Computed values

A native Si interstitial in beta-Si3N4 (charge +3, spin 1/2, about Cs symmetry, nucleus: N with 3 Si at 1.76 to 1.80 Å, 2.29 Å from the atom with the most spin) was studied in HSE06 hybrid DFT, where its principal ¹⁴N hyperfine value (smallest in size) equals 13.2 MHz, its principal ¹⁴N hyperfine value (middle in size) equals 13.3 MHz, its principal ¹⁴N hyperfine value (largest in size) equals 33.4 MHz and its core-polarization part of the isotropic ¹⁴N hyperfine coupling equals -6.42 MHz.